## PdZrSi [Pnma, orthorhombic], silicon-site nickel, 1 out of 8
r2SCAN results
calculated gap between filled and empty levels: 0.000 eV

## Mo2ReS5Te [Cm], sheet, 2 layers
rVV10 results
calculated band gap: 0.00 eV

## Na2SiTeO6 [R3, rhombohedral], tellurium-site vanadium, 1 out of 4
PBEsol results
net spin moment of the cell: 1 μB
largest spin moment on one atom: 0.142 μB

## FeZn2 [I4/mmm], (110) surface, 3.6 Å film
LDA results
net magnetic moment: 0.85 μB per atom